First-principles data

Formula, Space group, System, Theory, Result
CdZnS2, P-4m2, -, r²SCAN+rVV10, average volume per atom 22.0 Å3/atom
Y-Mg-Fe compound Y6MgFe2, "Immm, No. 71", -, r2SCAN, average volume per atom 26.9 Å3/atom
lanthanum praseodymium cobalt arsenide LaPr3Co8As8, "P4/mmm, No. 123", -, r2SCAN, mass density 8.02 g/cc; E_hull (compound itself excluded from the hull) 62 meV per atom; total DOS at the Fermi energy 0.42 per eV per atom
GdCo4B, P6/mmm, (11-22) surface, RPBE, adsorption energy of atomic hydrogen at the GGA-RPBE level -0.78 eV; adsorption energy of atomic sulfur at the GGA-RPBE level -3.129 eV; difference in energy of adsorption (H minus S) at the GGA-RPBE level 2.35 eV
magnesium zinc selenide MgZnSe2, "Pmn2_1, No. 31", -, r²SCAN+rVV10, shear modulus of elasticity 22 GPa; modulus of elasticity 59 GPa
Heusler Ni2MnGe, Fm-3m, -, r2SCAN, formation energy -0.29 eV per atom
Y6Bi17VO36, P1, -, r2SCAN, formation energy -1.92 eV per atom
CsCd3Sn2, C2/m, (001) surface, r2SCAN, adsorption energy of the undissociated H2O molecule with the r²SCAN meta-GGA -0.59 eV